DFT results

At the ωB97X-D3(BJ) level, the gas-phase protolysis Zn(C2H5)2 + HI → Zn(C2H5)I + C2H6 shows a Zn-I distance (new bond in the first product) of 2.42 Å, a Zn-I Mayer bond order (new bond in the first product) of 1.10, a Hirshfeld charge on the Zn in the first product of 0.45 e, a H-C distance (new bond in the second product) of 1.10 Å and a H-C Mayer bond order (new bond in the second product) of 0.98. At the LAK ΔSCF on r²SCAN geometries level, an O atom (neighbours Ga at 1.86 Å (which has 4 O), Zn at 1.92 Å (4 O), Zn at 2.05 Å (5 O); 2.64 Å from the defect) at an O vacancy holding one H (charge -1; as H on metal; the missing O was bonded to 1 In, 1 Ga and 1 Zn; nearest metals Zn at 1.8 Å, In at 1.8 Å, In at 2.8 Å, In at 2.9 Å and Ga at 3.1 Å) in non-crystalline In–Ga–Zn oxide with [In]:[Ga]:[Zn] = 4:2:3 (remark: not checked against measurements; a learned potential made the glass; metals trap two of the electrons, and in HSE06 such forms are almost never as stable as charge +1; without the cell's charged background, about 0.2 eV higher per unit of positive charge) shows a core-level O 1s binding-energy shift (relative to its element's mean in the defect-free film) of -0.39 eV. At the r²SCAN+rVV10//rev-vdW-DF2 level, *WCl2 + *H → *WCl + *HCl on W(110) (remark: the same calculation in rev-vdW-DF2 missed its lab check; only an estimate, as no saddle converged) shows an activation barrier from the separately adsorbed reactants of 3.01 eV. At the r²SCAN ΔSCF level, a pair made of oxygen on the phosphorus site and an interstitial hydrogen atom in zincblende InP (charge +2, atom: P with 4 In at 2.51 to 2.61 Å, 2.9 Å from the defect) (remark: such values missed their lab check, which had only other elements; one k-point can split like atoms by about 0.3 eV) shows a core-level P 2p binding-energy shift (relative to the perfect crystal) of 0.62 eV, an initial-state part of the P 2p shift (relative to the perfect crystal) of 0.64 eV and a final-state (screening) part of the P 2p shift (relative to the perfect crystal) of -0.02 eV. At the DFT-PBEsol level, TiO2 with a rutile-type crystal structure ((101) film strained 25% of the way to the lattice of IrO2, space group P21/c, the ideal rutile cell's axes, single domain at 0 K and fixed strain) (remark: the same calculation in r2SCAN+rVV10 missed its lab check; a very soft mode makes the permittivity uncertain normal to the film; functionals disagree over twofold along one direction; its symmetry isn't settled; undoped rutile TiO2 comes out much too soft) shows a mean static permittivity of 660, a static permittivity normal to the film of 1040, a static permittivity along a of 440, a static permittivity along b of 352 and a static permittivity along c of 1200. According to r²SCAN+rVV10, the reaction Si-C + NH3 → Si-NH2 + H-C of one molecule with one Si-C bond in organosilicate glass (SiCOH) with CH2 as a quarter of its bridges (modelled as Si32C16O48H32) (at one 1.87 Å bond picked as typical, with the attacked Si bonded to 2 O and 2 C, and the leaving C to 2 H and 2 Si at angles of 108°, 108° and 120° to the bond) (remark: barely checked against measurements; the glass is a bond-switching model; probably about 0.2 eV too low, to judge by coupled cluster on molecules) has a transition-state energy (relative to the free gas and the empty glass) of 2.33 eV and an activation barrier (from the molecule's lowest state beside the bond) of 2.60 eV. According to r²SCAN ΔSCF on r²SCAN+rVV10 geometries, a Ta atom (in Cl2Ta; bonded to 2 Cl, and to 3 O of the surface) of the adsorbed product of the step O-H* + (O)2TaCl3* → (O)3TaCl2* + HCl (earlier: TaCl5 binds at O-H and loses Cl as HCl, then the grafted group loses Cl as HCl to another O-H) on a-SiO2 (4.1 OH/nm²) (θ = 0.69 nm⁻²) (remark: not checked against measurements; one small patch, and a learned potential made the glass; the surface is metastable, as it has a lower form; the product may have lower forms; less sure for a transition metal in a compound) has a core-level Ta 4f7/2 binding-energy shift (relative to Ta bonded to 5 Cl in gaseous TaCl5) of -0.57 eV, an initial-state part of the Ta 4f7/2 shift (relative to Ta bonded to 5 Cl in gaseous TaCl5) of -0.17 eV and a final-state (screening) part of the Ta 4f7/2 shift (relative to Ta bonded to 5 Cl in gaseous TaCl5) of -0.40 eV. At the HSE06 on r²SCAN geometries level, a Ga atom (with a share of the trapped electrons; neighbours O at 1.86, 1.89 and 1.91 Å; nearest metal Ga at 2.57 Å; 1.57 Å from the defect) at an O vacancy (charge 0; the missing O was bonded to 2 Ga and 1 Zn; nearest metals Ga at 1.4 Å, Ga at 1.6 Å, Zn at 2.2 Å, Ga at 3.3 Å and In at 3.3 Å) in low-density amorphous InGaZnO4 (5.24 g/cm³) (remark: such values missed their lab check; a learned potential made the glass; the sign means little, as η is near 1) shows a quadrupole coupling C_Q of ⁷¹Ga of -18.9 MHz and a field-gradient asymmetry η of 0.91. At the DFT-r2SCAN level, a pair made of a missing carbon atom and a missing silicon atom in 3C-CSi (most favourable atomic arrangement for each defect charge) (remark: not checked against measurements) shows a transition level above valence band (+1/0) of 0.73 eV, a pressure coefficient of the transition level's height above the valence band (+1/0) of -10 meV/GPa and a pressure coefficient of the transition level's depth below the conduction band (+1/0) of 7 meV/GPa. According to HISS, V_O in a-In-Ga-Zn-O (In:Ga:Zn = 1:1:2) (structure 3, 162 atoms per cell, EF = EC, μ = ½E(O2)) (remark: a learned potential made the glass; not checked against measurements) has a lowest formation energy plus long-range migration barrier (charge +2) of 4.70 eV. At the rev-vdW-DF2 level, a 4-layer MoSe2 slab in the AbA CaC AbA BaB configuration (stacking sequence read from the bottom up, capital letters denote anions) (remark: not checked against measurements) shows a mean electrostatic potential at layer 2's atoms minus layer 1's (from the bottom) of 61.4 mV, a mean electrostatic potential at layer 3's atoms minus layer 2's (from the bottom) of -51.9 mV and a mean electrostatic potential at layer 4's atoms minus layer 3's (from the bottom) of -11.5 mV. According to r²SCAN with HSE06 band edges, interstitial Fe in GeSi3 (P-4m2) (an ordered alloy, in the growth that favours it most, with chemical potentials relative to the elements of -0.84 eV for Fe) (remark: a lower state may be missing; the defect may not keep this charge in a larger cell; not checked against measurements) has a formation energy with Fermi level at valence band top (charge +2) of 2.61 eV and a formation energy with Fermi level at valence band top (charge -1) of 3.97 eV.